{"compound": "Ga₇Sb₅As₂", "space_group": "R3m", "system": "under an applied pressure of 1 GPa", "method": "PET-OMAD-S+D3(BJ) (machine-learned potential)", "remark": "without LO-TO splitting", "maximum zone-center phonon frequency (no LO-TO splitting) [cm-1]": 263}
{"compound": "BAl₃N₂P₂", "space_group": "P3m1", "method": "PBEsol", "remark": "without LO-TO splitting", "maximum zone-center phonon frequency (no LO-TO splitting) [cm-1]": 1192}
{"compound": "Na₂ZnSiS₂Se₂", "space_group": "Fmm2", "method": "HSE06", "remark": "without LO-TO splitting", "maximum zone-center phonon frequency (no LO-TO splitting) [cm-1]": 495}
{"compound": "PbGeSi₄", "space_group": "P3m1", "method": "PET-OMAD-S (machine-learned potential)", "remark": "without LO-TO splitting", "maximum zone-center phonon frequency (no LO-TO splitting) [cm-1]": 449}
{"compound": "Cu₂InGaTe₄", "space_group": "I4̄2m", "system": "+1% isotropic strain within the (001) plane", "method": "r2SCAN", "remark": "without LO-TO splitting", "maximum zone-center phonon frequency (no LO-TO splitting) [cm-1]": 210}
{"compound": "RbIrS₂", "space_group": "R3̄m", "method": "PET-MAD-S 1.6 (machine-learned potential)", "remark": "without LO-TO splitting", "maximum zone-center phonon frequency (no LO-TO splitting) [cm-1]": 332}
{"compound": "SrTaP₂O₈", "space_group": "C2/m", "system": "-2% isotropic strain within the (001) plane", "method": "PET-OMAD-S (machine-learned potential)", "remark": "without LO-TO splitting", "maximum zone-center phonon frequency (no LO-TO splitting) [cm-1]": 1172}
{"compound": "Cs3RbBr4", "space_group": "Cmmm", "method": "PET-OMAD-S+D3(BJ) (machine-learned potential)", "remark": "without LO-TO splitting", "maximum zone-center phonon frequency (no LO-TO splitting) [cm-1]": 94}